{"compound": "ScHf2Sb", "space_group": "I-4", "system": "(110) surface", "method": "r²SCAN", "E_surf [J/m²]": 1.26}
{"compound": "NdNiSnH", "space_group": "Pnma", "method": "r²SCAN+rVV10", "elongation of the Wulff shape": 1.06, "Wulff shape flatness": 1.001, "percentage area of the main crystallographic form in the equilibrium habit [%]": 25, "mean surface energy of the equilibrium morphology [J/m²]": 1.33, "formation energy of a 5-nanometer particle [eV per atom]": -0.504, "equilibrium morphology sphericity": 0.96}
{"compound": "ZrTe3", "space_group": "P21/m", "method": "r²SCAN+rVV10", "mean surface energy of the equilibrium morphology [J/m²]": 0.33, "percentage area of the main crystallographic form in the equilibrium habit [%]": 42, "Wulff shape flatness": 1.66, "elongation of the Wulff shape": 2.04, "equilibrium morphology sphericity": 0.80, "formation energy of a 5-nanometer particle [eV per atom]": -0.736}
{"compound": "AgHg2GaS4", "space_group": "Pmn21, #31", "method": "r²SCAN+rVV10", "volumetric mass density [g/cm^3]": 6.28, "energy above the convex hull of competing phases [meV/atom]": 23, "crystal binding energy relative to isolated atoms [eV per atom]": 2.91}
{"compound": "Mg2CdO3", "space_group": "P-3m1, #164", "method": "the study of doping limits (r²SCAN, against HSE06's band edges)", "n-type dopability limit below the conduction-band minimum (CBM) [eV]": 0.36, "EF − EV at the p-type doping limit [eV]": 0.65}
{"compound": "Ag24AuP7Te32", "space_group": "P1, #1", "method": "r²SCAN+rVV10", "bulk modulus B [GPa]": 36}
{"compound": "BaPdF4", "space_group": "I4/mcm, #140", "method": "r²SCAN", "theoretical energy gap [eV]": 1.89}
{"compound": "Bi2MgTiO6 (bismuth magnesium titanate)", "space_group": "R3, #146", "method": "r²SCAN+rVV10", "shear modulus μ [GPa]": 50, "elastic modulus (E) [GPa]": 129}